| crystal | space group | theory | result |
|---|---|---|---|
| InNiCa | C2/m, monoclinic | r2SCAN meta-GGA | electric field gradient V<sub>zz</sub> at Ca -2.17 ×10²¹ V/m²; asymmetry parameter η of the Ca EFG tensor 0.03; size of the Ca NMR quadrupolar coupling C<sub>Q</sub> 2.14 MHz; highest pure quadrupole resonance frequency of calcium 0.459 MHz; electric field gradient V<sub>zz</sub> at Ni 3.19 ×10²¹ V/m²; asymmetry parameter η of the Ni EFG tensor 0.02 |
| PtCo<sub>2</sub> | Cmcm, orthorhombic | r2SCAN meta-GGA | electric field gradient V<sub>zz</sub> at Co -1.14 ×10²¹ V/m²; asymmetry parameter η of the Co EFG tensor 0.65; size of the Co NMR quadrupolar coupling C<sub>Q</sub> 11.6 MHz; highest pure quadrupole resonance frequency of cobalt 2.37 MHz |